With G0W0@r2SCAN, we obtain for PbHg2I6 [C2/m] a computed G0W0 band gap of 2.70 eV.